CCSD(T)//PBE0-D3(BJ) run on gas-phase reaction GeCl3(NEt2) → GeCl3(NHEt) + C2H4 (remark: not checked against measurements) finished: molar enthalpy of reaction, Δ_rH_m, at 298 K = 73.6 kJ/mol
ωB97M-V//PBE0-D3(BJ) run on gas-phase reaction In(OMe)3 + HF → InF(OMe)2 + MeOH (remark: not checked against measurements) finished: molar enthalpy of reaction, Δ_rH_m, at 298 K = -38.1 kJ/mol, Δ_rG (298 K, 1 bar) = -50 kJ/mol, Δ_rG (500 K, 1 bar) = -59 kJ/mol, Δ_rG (700 K, 1 bar) = -68 kJ/mol
ωB97M(2)//PBE0-D3(BJ) run on gas-phase reaction AlH2(N(CH3)2) → AlH2(CH3NCH2) + H (remark: not checked against measurements) finished: 298 K enthalpy of reaction = 382.4 kJ/mol
optB88-vdW//PBE0-D3(BJ) run on gas-phase reaction CH3NCHC(CH2)OH → CH3NCHCCH + H2O (remark: not checked against measurements) finished: 298 K enthalpy of reaction = 163.6 kJ/mol
r2SCAN-D4//PBE0-D3(BJ) run on gas-phase reaction WOCl3 → WOCl2 + Cl (remark: a ground state's spin is unsure) finished: 298 K enthalpy of reaction = 376.7 kJ/mol
optB88-vdW//PBE0-D3(BJ) run on gas-phase reaction CH3N(CH3)CHO → CH3N(CH2)CHO + H (remark: not checked against measurements) finished: 298 K enthalpy of reaction = 376.6 kJ/mol
RPBE//PBE0-D3(BJ) run on the gas-phase reaction Al(CH3CH(CH2)CH3)2(acac) → Al(CH3CH(CH2)CH3)(CH3CHCH2)(acac) + CH3, acac: acetylacetonate (remark: not checked against measurements) finished: 298 K enthalpy of reaction = 294.0 kJ/mol
ωB97M-V//PBE0-D3(BJ) run on the gas-phase reaction NbH(OEt)4 → Nb(OEt)3 + EtOH (remark: not checked against measurements) finished: molar enthalpy of reaction, Δ_rH_m, at 298 K = 199.6 kJ/mol, Δ_rG (298 K, 1 bar) = 139 kJ/mol, Δ_rG (500 K, 1 bar) = 98 kJ/mol, Δ_rG (700 K, 1 bar) = 57 kJ/mol
ωB97M-V//ωB97X-D3(BJ) run on gas-phase ligand exchange between Ga(CH3)3 and SiH2Cl2 to form GaH(CH3)2 and SiHCl2CH3 (remark: not checked against measurements) finished: H(products) − H(reactants) at 298 K = -28.3 kJ/mol, Gibbs free energy of reaction at 100 °C and 1 bar = -29.8 kJ/mol, Gibbs free energy of reaction at 200 °C and 1 bar = -30.7 kJ/mol, Gibbs free energy of reaction at 300 °C and 1 bar = -31.7 kJ/mol, Gibbs free energy of reaction at 400 °C and 1 bar = -32.8 kJ/mol
r2SCAN+rVV10//PBE0-D3(BJ) run on the gas-phase reaction Sc(N(CH3)2)3 → ScH(N(CH3)2)2 + CH3NCH2 (remark: not checked against measurements) finished: 298 K enthalpy of reaction = 200.4 kJ/mol
ωB97M-V//PBE0-D3(BJ) run on gas-phase reaction Cu(iPr-amd)2 + H2O → Cu(OH)(iPr-amd) + HiPr-amd, iPr-amd: N,N'-diisopropylacetamidinato (remark: not checked against measurements) finished: molar enthalpy of reaction, Δ_rH_m, at 298 K = 45.1 kJ/mol, Δ_rG (298 K, 1 bar) = 22 kJ/mol, Δ_rG (500 K, 1 bar) = 5 kJ/mol, Δ_rG (700 K, 1 bar) = -11 kJ/mol
ωB97M(2)//PBE0-D3(BJ) run on gas-phase reaction Nb(CH3)3Cl2 → Nb(CH2)(CH3)Cl2 + CH4 (remark: not checked against measurements) finished: 298 K enthalpy of reaction = 23.8 kJ/mol